Relaxed structures from a DFT study of Sb on Al's site at the Al core of the 90° Shockley partial in AlSb (F-43m)

They can include metastable forms and reference structures, such as a clean host or a free molecule. Learned potentials proposed many of the starting structures, and made any amorphous part.

The defect in the dipole's cell (Al287Sb289), relaxed in r2SCAN:
576
Lattice="21.3824 -21.4636 0.0156 23.9224 21.4636 -0.0279 0 0 17.4789" pbc="T T T"
Sb 22.23 -18.336 0.016
Al 24.716 -17.418 0.036
Sb 17.057 -14.754 0.014
Sb 24.623 -14.746 0.016
Al 19.581 -13.852 0.02
Al 27.109 -13.809 0.017
Sb 11.956 -11.181 0.021
Sb 19.558 -11.17 0.016
Sb 27.087 -11.151 0.008
Al 22.083 -10.274 0.017
Sb 22.129 -7.597 0.019
Sb 29.616 -7.613 0.009
Al 32.13 -6.754 0.028
Al 9.369 -6.692 0.022
Al 17.097 -6.695 0.009
Al 24.656 -6.695 0.017
Sb 32.177 -4.091 0.024
Sb 9.28 -4.002 0.034
Sb 17.233 -4.017 0.007
Sb 24.792 -4.018 0.02
Al 4.166 -3.128 0.022
Al 19.804 -3.127 0.017
Al 27.326 -3.111 0.019
Sb 20.178 -0.466 0.019
Al 1.232 0.459 0.018
Al 22.717 0.454 0.022
Sb 8.31 3.146 0.013
Sb 23.032 3.122 0.014
Sb 38.567 3.069 0.004
Sb 15.637 3.263 0.009
Al 25.575 4.029 0.018
Al 33.302 3.954 0.046
Al 41.082 4.024 -0.007
Al 18.136 4.086 0.014
Sb 18.205 6.737 0.013
Sb 25.69 6.707 0.011
Sb 33.321 6.658 0.011
Al 13.227 7.626 -0.009
Al 20.708 7.621 0.007
Al 28.23 7.588 0.016
Al 35.868 7.567 -0.001
Sb 13.211 10.271 -0.003
Sb 20.725 10.287 0.005
Sb 28.264 10.275 0.005
Al 15.731 11.101 0.009
Al 23.23 11.189 -0.001
Al 30.797 11.163 0.013
Sb 15.708 13.744 0.024
Sb 23.186 13.864 -0.009
Sb 30.769 13.854 0
Al 18.181 14.691 -0.018
Al 25.695 14.758 -0.008
Sb 25.578 17.436 -0.02
Al 20.537 18.32 -0.023
Al 34.698 -3.293 0.139
Sb 3.805 -0.453 0.086
Al 8.671 0.478 0.105
Al 15.104 0.674 0.329
Sb 35.176 -0.679 0.496
Al 12.75 0.679 1.431
Sb 13.328 -3.9 2.032
Sb 37.807 -0.649 2.017
Al 13.261 -6.611 2.123
Sb 11.944 3.178 2.08
Al 9.469 7.657 2.138
Sb 18.47 -18.327 2.197
Al 20.975 -17.419 2.204
Sb 20.863 -14.746 2.199
Sb 28.362 -14.71 2.181
Al 15.74 -13.897 2.2
Al 23.371 -13.844 2.201
Sb 15.747 -11.19 2.193
Sb 23.343 -11.171 2.197
Sb 30.823 -11.161 2.178
Al 18.285 -10.281 2.203
Al 25.852 -10.263 2.199
Al 33.339 -10.33 2.197
Al 10.692 -10.249 2.212
Sb 33.324 -7.688 2.209
Sb 18.335 -7.59 2.21
Sb 25.892 -7.594 2.199
Sb 10.707 -7.529 2.204
Al 35.845 -6.91 2.239
Al 20.881 -6.699 2.206
Al 28.405 -6.696 2.196
Sb 5.489 -4.001 2.211
Sb 21.024 -4.02 2.215
Sb 28.518 -4.025 2.205
Al 38.234 -3.282 2.177
Al 31.042 -3.151 2.223
Al 15.977 -3.07 2.168
Al 23.577 -3.11 2.209
Sb 31.337 -0.481 2.217
Sb 23.953 -0.447 2.203
Al 19.046 0.446 2.229
Al 26.542 0.449 2.181
Al 42.795 0.469 2.158
Sb 4.595 3.123 2.189
Sb 19.299 3.118 2.197
Sb 26.846 3.122 2.189
Al 37.161 3.873 2.185
Al 21.813 4.029 2.199
Al 29.431 3.975 2.206
Al 7.044 4.098 2.17
Al 14.391 4.166 2.163
Sb 37.128 6.602 2.177
Sb 21.928 6.703 2.192
Sb 29.508 6.673 2.191
Sb 14.455 6.803 2.194
Al 32.063 7.549 2.22
Al 16.973 7.615 2.198
Al 24.445 7.611 2.193
Sb 16.976 10.266 2.205
Sb 24.482 10.291 2.186
Sb 32.089 10.263 2.195
Al 19.471 11.171 2.189
Al 27.003 11.187 2.187
Sb 19.424 13.836 2.183
Sb 26.975 13.872 2.18
Al 21.916 14.746 2.176
Al 29.499 14.774 2.187
Sb 21.795 17.417 2.164
Al 24.28 18.329 2.164
Sb 23.945 21.003 2.164
Sb 35.814 -4.295 2.303
Al 8.011 -3.055 2.254
Sb 16.549 -0.45 2.263
Al 5.098 0.472 2.258
Sb 34.518 3.049 2.258
Sb 7.7 -0.375 2.424
Al 33.821 0.444 2.439
Sb 12.774 -0.412 3.946
Sb 14.505 -7.526 4.344
Al 12.159 -3.009 4.27
Sb 41.544 -0.453 4.307
Al 38.935 0.403 4.256
Sb 15.557 3.115 4.32
Al 41.066 4.01 4.345
Al 10.733 4.14 4.282
Sb 10.723 6.79 4.301
Sb 25.557 17.42 4.35
Al 20.54 18.343 4.343
Sb 22.244 -18.329 4.385
Al 24.736 -17.416 4.389
Sb 17.055 -14.768 4.378
Sb 24.629 -14.746 4.383
Al 19.58 -13.862 4.381
Al 27.124 -13.835 4.38
Sb 11.957 -11.198 4.388
Sb 19.562 -11.181 4.38
Sb 27.09 -11.17 4.38
Al 22.087 -10.279 4.381
Al 29.592 -10.274 4.368
Al 14.48 -10.241 4.367
Sb 22.138 -7.604 4.383
Sb 29.607 -7.618 4.381
Al 32.118 -6.761 4.39
Al 17.069 -6.663 4.389
Al 24.662 -6.693 4.385
Al 9.447 -6.559 4.391
Sb 32.147 -4.114 4.421
Sb 39.471 -4.085 4.391
Sb 17.169 -3.973 4.401
Sb 24.805 -4.021 4.386
Sb 9.481 -3.82 4.396
Al 4.136 -3.136 4.381
Al 19.763 -3.109 4.39
Al 27.335 -3.106 4.401
Sb 35.123 -0.681 4.391
Sb 3.777 -0.461 4.375
Sb 27.707 -0.449 4.4
Al 15.276 0.431 4.418
Al 1.246 0.467 4.359
Al 22.709 0.453 4.399
Sb 23.045 3.122 4.377
Sb 30.669 3.072 4.414
Sb 38.539 3.075 4.354
Sb 8.243 3.258 4.365
Al 18.063 4.011 4.372
Al 25.589 4.026 4.374
Sb 33.32 6.622 4.424
Sb 18.174 6.682 4.379
Sb 25.705 6.711 4.369
Al 35.864 7.545 4.371
Al 20.681 7.587 4.374
Al 28.244 7.604 4.368
Al 13.219 7.662 4.373
Sb 13.21 10.304 4.376
Sb 20.711 10.258 4.368
Sb 28.289 10.299 4.364
Al 15.733 11.123 4.397
Al 23.215 11.171 4.37
Al 30.826 11.209 4.371
Sb 15.71 13.764 4.423
Sb 23.173 13.846 4.361
Sb 30.835 13.92 4.361
Al 18.178 14.715 4.375
Al 25.68 14.744 4.36
Al 34.637 -3.255 4.454
Sb 20.148 -0.449 4.461
Al 30.29 0.39 4.525
Al 33.281 3.904 4.475
Al 8.831 0.673 4.709
Al 11.193 0.666 5.782
Sb 11.92 3.175 6.437
Sb 15.758 -11.168 6.547
Sb 30.835 -11.16 6.545
Al 13.254 -6.609 6.548
Sb 13.314 -3.897 6.539
Sb 37.934 -0.484 6.529
Al 42.794 0.461 6.49
Al 14.416 4.052 6.514
Sb 14.441 6.715 6.535
Al 9.481 7.651 6.495
Al 27 11.168 6.549
Sb 19.435 13.807 6.544
Sb 26.963 13.85 6.541
Al 21.917 14.747 6.544
Al 29.485 14.745 6.538
Sb 21.8 17.422 6.53
Al 24.287 18.335 6.535
Sb 23.972 21.014 6.522
Sb 18.449 -18.334 6.562
Al 20.96 -17.427 6.565
Sb 20.856 -14.75 6.569
Sb 28.365 -14.702 6.576
Al 15.769 -13.865 6.56
Al 23.367 -13.848 6.565
Sb 23.339 -11.174 6.568
Al 10.69 -10.254 6.57
Al 18.295 -10.278 6.561
Al 25.85 -10.266 6.563
Al 33.343 -10.295 6.57
Sb 33.336 -7.651 6.579
Sb 18.343 -7.596 6.557
Sb 25.891 -7.596 6.571
Sb 10.706 -7.535 6.568
Al 35.843 -6.812 6.615
Al 20.885 -6.706 6.563
Al 28.405 -6.692 6.567
Sb 5.462 -4.039 6.552
Sb 21.022 -4.032 6.559
Sb 28.528 -4.029 6.582
Al 38.227 -3.154 6.562
Al 7.971 -3.081 6.555
Al 23.569 -3.12 6.562
Al 15.928 -3.041 6.607
Al 31.022 -3.048 6.586
Sb 23.92 -0.457 6.57
Sb 31.709 -0.489 6.599
Al 4.886 0.466 6.597
Al 18.835 0.451 6.629
Al 26.45 0.465 6.553
Sb 34.692 3.001 6.647
Sb 4.593 3.138 6.56
Sb 19.274 3.106 6.56
Sb 26.82 3.133 6.565
Al 21.801 4.011 6.556
Al 29.391 4.02 6.569
Al 37.229 3.953 6.566
Al 7.055 4.107 6.559
Sb 21.922 6.691 6.556
Sb 29.489 6.707 6.563
Sb 37.17 6.657 6.553
Al 16.95 7.585 6.562
Al 24.443 7.595 6.553
Al 32.043 7.574 6.582
Sb 16.969 10.242 6.577
Sb 24.478 10.275 6.55
Sb 32.082 10.28 6.561
Al 19.47 11.144 6.553
Sb 35.809 -4.171 6.652
Sb 7.368 -0.457 6.657
Sb 16.219 -0.369 6.773
Al 35.301 0.351 6.795
Sb 11.171 -0.436 8.294
Al 11.804 -3.044 8.626
Al 30.207 0.398 8.576
Al 39.172 0.444 8.643
Al 10.761 4.138 8.621
Al 24.714 -17.414 8.739
Al 27.115 -13.814 8.748
Al 14.486 -10.276 8.736
Al 22.081 -10.274 8.75
Al 29.6 -10.269 8.73
Sb 14.534 -7.577 8.71
Sb 29.62 -7.61 8.748
Al 17.09 -6.7 8.745
Sb 39.477 -4.125 8.713
Sb 9.285 -4.001 8.747
Sb 17.224 -4.021 8.739
Al 4.165 -3.133 8.745
Al 19.794 -3.131 8.749
Al 27.296 -3.108 8.74
Sb 20.157 -0.47 8.748
Sb 41.677 -0.471 8.71
Sb 27.637 -0.448 8.737
Al 8.703 0.471 8.747
Al 22.689 0.456 8.737
Sb 8.321 3.139 8.704
Sb 23.027 3.121 8.747
Sb 30.645 3.072 8.738
Sb 38.575 3.082 8.747
Sb 15.642 3.265 8.734
Al 25.57 4.029 8.746
Al 41.088 4.037 8.729
Al 18.14 4.083 8.747
Sb 18.207 6.735 8.746
Sb 25.688 6.708 8.745
Sb 10.72 6.78 8.675
Al 35.851 7.55 8.731
Al 13.23 7.626 8.713
Al 20.71 7.617 8.743
Al 28.226 7.593 8.749
Sb 13.216 10.271 8.721
Sb 20.727 10.283 8.742
Sb 28.262 10.278 8.741
Al 23.231 11.183 8.735
Al 30.797 11.162 8.748
Sb 23.186 13.858 8.729
Sb 30.769 13.854 8.732
Al 18.185 14.683 8.725
Al 25.694 14.752 8.727
Sb 25.578 17.43 8.72
Al 20.545 18.312 8.722
Sb 22.229 -18.334 8.753
Sb 17.059 -14.747 8.75
Sb 24.625 -14.743 8.752
Al 19.583 -13.849 8.752
Sb 11.949 -11.193 8.758
Sb 19.556 -11.169 8.752
Sb 27.091 -11.154 8.752
Sb 22.122 -7.599 8.754
Al 9.37 -6.69 8.755
Al 24.648 -6.698 8.751
Al 32.131 -6.742 8.763
Sb 32.171 -4.083 8.762
Sb 24.771 -4.025 8.755
Sb 3.776 -0.462 8.817
Al 1.224 0.461 8.771
Al 33.262 3.886 8.778
Sb 33.313 6.61 8.755
Al 15.725 11.133 8.757
Sb 15.694 13.786 8.786
Al 34.691 -3.299 8.898
Al 15.121 0.676 9.059
Sb 35.163 -0.682 9.351
Al 12.749 0.686 10.122
Sb 37.815 -0.656 10.65
Sb 13.327 -3.897 10.761
Sb 11.954 3.186 10.78
Al 7.031 4.073 10.825
Sb 18.475 -18.323 10.932
Al 20.979 -17.413 10.938
Sb 20.86 -14.742 10.936
Sb 28.368 -14.729 10.924
Al 15.736 -13.899 10.935
Al 23.366 -13.841 10.931
Sb 15.741 -11.192 10.93
Sb 23.337 -11.171 10.933
Sb 30.826 -11.17 10.911
Al 10.69 -10.252 10.946
Al 18.281 -10.285 10.939
Al 25.847 -10.269 10.935
Al 33.349 -10.349 10.922
Sb 33.336 -7.709 10.927
Sb 18.327 -7.595 10.947
Sb 25.879 -7.601 10.935
Sb 10.708 -7.53 10.936
Al 20.872 -6.705 10.941
Al 28.392 -6.709 10.927
Al 13.262 -6.611 10.863
Sb 5.481 -4.003 10.945
Sb 28.485 -4.038 10.926
Al 38.247 -3.286 10.907
Al 30.999 -3.16 10.939
Al 15.98 -3.079 10.907
Al 23.549 -3.116 10.938
Sb 31.243 -0.482 10.86
Sb 23.861 -0.447 10.946
Al 26.409 0.471 10.907
Al 42.806 0.477 10.904
Sb 4.571 3.146 10.924
Sb 19.299 3.113 10.934
Sb 26.819 3.131 10.934
Al 37.158 3.876 10.919
Al 21.812 4.025 10.938
Al 29.405 3.996 10.929
Al 14.405 4.169 10.888
Sb 37.119 6.602 10.913
Sb 21.928 6.7 10.93
Sb 29.495 6.688 10.933
Sb 14.457 6.805 10.923
Al 32.056 7.543 10.948
Al 9.476 7.649 10.855
Al 16.976 7.613 10.93
Al 24.444 7.609 10.93
Sb 16.978 10.264 10.936
Sb 24.482 10.289 10.925
Sb 32.087 10.259 10.93
Al 19.476 11.162 10.928
Al 27.004 11.186 10.925
Sb 19.431 13.827 10.922
Sb 26.975 13.871 10.918
Al 21.921 14.737 10.917
Al 29.5 14.766 10.919
Sb 21.803 17.409 10.906
Al 24.286 18.325 10.904
Sb 23.943 20.998 10.917
Al 35.834 -6.86 11.015
Sb 21.004 -4.026 10.951
Al 8.027 -3.128 10.984
Sb 16.545 -0.456 11.004
Sb 7.59 -0.425 11.023
Al 19.047 0.442 10.972
Al 4.986 0.501 10.997
Sb 34.51 3.013 11.019
Sb 35.793 -4.217 11.109
Al 33.721 0.428 11.29
Sb 12.768 -0.422 12.661
Al 38.898 0.439 12.937
Al 12.176 -3.029 13.012
Sb 41.495 -0.462 13.012
Al 30.093 0.442 13.041
Al 10.804 4.163 12.977
Sb 10.722 6.805 13.039
Sb 22.236 -18.329 13.125
Al 24.717 -17.398 13.127
Sb 17.055 -14.761 13.115
Sb 24.612 -14.738 13.122
Al 19.58 -13.86 13.119
Al 27.112 -13.854 13.114
Sb 11.955 -11.194 13.125
Sb 19.558 -11.181 13.118
Sb 27.074 -11.194 13.116
Al 22.082 -10.284 13.119
Al 29.578 -10.316 13.102
Al 14.481 -10.243 13.106
Sb 29.57 -7.668 13.112
Sb 22.126 -7.609 13.12
Sb 14.506 -7.528 13.083
Al 32.092 -6.886 13.112
Al 17.071 -6.667 13.131
Al 24.648 -6.701 13.118
Al 9.449 -6.581 13.129
Sb 32.075 -4.257 13.1
Sb 39.475 -4.096 13.121
Sb 17.17 -3.977 13.144
Sb 24.772 -4.029 13.118
Sb 9.493 -3.827 13.135
Al 4.137 -3.148 13.123
Al 19.763 -3.112 13.136
Al 27.296 -3.124 13.111
Sb 3.748 -0.474 13.127
Sb 27.574 -0.453 13.106
Al 1.22 0.468 13.111
Sb 15.555 3.117 13.055
Sb 23.036 3.124 13.125
Sb 30.652 3.086 13.139
Sb 38.55 3.102 13.083
Sb 8.255 3.396 13.113
Al 18.07 4.006 13.111
Al 25.576 4.037 13.117
Al 41.085 4.022 13.08
Sb 18.175 6.676 13.112
Sb 25.699 6.719 13.114
Al 20.683 7.582 13.115
Al 28.238 7.612 13.112
Al 35.862 7.551 13.106
Al 13.231 7.658 13.107
Sb 13.209 10.297 13.114
Sb 20.713 10.254 13.109
Sb 28.287 10.305 13.107
Al 15.735 11.107 13.13
Al 23.218 11.166 13.11
Al 30.825 11.208 13.106
Sb 23.177 13.843 13.103
Sb 30.833 13.922 13.099
Al 18.183 14.701 13.112
Al 25.683 14.739 13.101
Sb 25.558 17.416 13.093
Al 20.539 18.334 13.077
Sb 20.132 -0.451 13.216
Al 15.289 0.436 13.162
Al 22.685 0.457 13.164
Al 33.281 3.919 13.21
Sb 33.313 6.631 13.161
Sb 15.716 13.749 13.158
Al 34.507 -3.318 13.283
Sb 8.894 0.652 13.382
Sb 33.989 -0.695 13.763
Al 11.5 0.675 14.685
Sb 31.382 -0.667 15.088
Sb 37.92 -0.506 15.18
Al 42.739 0.455 15.224
Sb 11.909 3.24 15.192
Al 9.482 7.641 15.249
Sb 18.445 -18.336 15.3
Al 20.958 -17.43 15.31
Sb 20.847 -14.755 15.31
Sb 28.361 -14.703 15.314
Al 23.356 -13.854 15.314
Al 15.785 -13.85 15.302
Sb 15.765 -11.158 15.288
Sb 23.325 -11.182 15.309
Sb 30.829 -11.171 15.288
Al 10.692 -10.253 15.31
Al 18.302 -10.273 15.303
Al 25.836 -10.285 15.3
Al 33.343 -10.32 15.317
Sb 33.329 -7.677 15.323
Sb 18.348 -7.592 15.3
Sb 25.862 -7.619 15.305
Sb 10.707 -7.533 15.313
Al 35.841 -6.855 15.347
Al 20.89 -6.704 15.306
Al 28.376 -6.749 15.302
Al 13.259 -6.618 15.29
Sb 28.442 -4.087 15.304
Sb 5.462 -4.034 15.3
Sb 21.027 -4.03 15.305
Sb 13.323 -3.902 15.283
Al 30.961 -3.296 15.282
Al 38.21 -3.185 15.284
Al 7.993 -3.132 15.297
Al 23.573 -3.119 15.311
Sb 23.927 -0.456 15.325
Al 4.844 0.498 15.321
Al 26.454 0.477 15.315
Sb 19.271 3.108 15.307
Sb 26.815 3.141 15.307
Sb 4.572 3.157 15.3
Al 21.799 4.014 15.305
Al 29.383 4.022 15.302
Al 37.265 4 15.307
Al 14.448 4.062 15.261
Sb 14.438 6.722 15.282
Sb 21.921 6.693 15.302
Sb 29.489 6.708 15.302
Sb 37.184 6.692 15.289
Al 16.958 7.574 15.298
Al 24.442 7.599 15.3
Al 32.039 7.59 15.318
Sb 16.974 10.226 15.306
Sb 24.479 10.279 15.295
Sb 32.08 10.292 15.299
Al 19.471 11.143 15.293
Al 27.002 11.171 15.294
Sb 19.437 13.808 15.286
Sb 26.967 13.855 15.285
Al 21.918 14.748 15.283
Al 29.491 14.742 15.284
Sb 21.798 17.425 15.268
Al 24.284 18.338 15.275
Sb 23.933 21.013 15.262
Sb 35.802 -4.212 15.394
Al 15.94 -3.041 15.352
Al 18.837 0.452 15.387
Sb 34.727 3.08 15.387
Al 7.03 4.108 15.378
Sb 7.339 -0.475 15.46
Sb 16.215 -0.368 15.522
Al 35.459 0.48 15.611
Sb 11.136 -0.458 17.086
Al 11.809 -3.079 17.372
Sb 27.769 -0.451 17.429
Sb 41.618 -0.468 17.446
Al 30.372 0.443 17.421
Al 39.076 0.403 17.396
Al 10.749 4.142 17.42
Sb 10.715 6.784 17.432
Al 14.494 -10.271 17.479
Al 29.597 -10.272 17.474
Sb 14.541 -7.573 17.454
Sb 39.467 -4.111 17.451
Sb 30.697 3.109 17.457
